First-principles data

Compound & Case & Method & Remark & Result \\
\hline
single Cl atom on free-standing 1H-MoS$_2$ (monolayer), O_S substitutional defect on the upper face & where it lands from above & r2SCAN+rVV10 & within the noise & harmonic wavenumber ν̃ of the 2nd highest guest mode (rigid membrane) 63 cm-1; fixed-sheet ν̃_harm of the 3rd highest guest mode 37 cm-1 \\
one F atom on free-standing pristine monolayer 1H-MoS2 & where it lands & r2SCAN+rVV10 & - & maximum guest harmonic frequency in the rigid-sheet approximation 303 cm-1; harmonic wavenumber ν̃ of the 2nd highest guest mode (rigid membrane) 106 cm-1 \\